Within DFT-PBEsol, Bi1 Ca4 I1 Se2 (I4/mmm, no. 139) is found to have an electron effective mass of 0.30 electron masses.
Within DFT-r2SCAN, Al3 Mg1 Zn2 (Cmmm, no. 65) is found to have a bulk modulus of 77 GPa.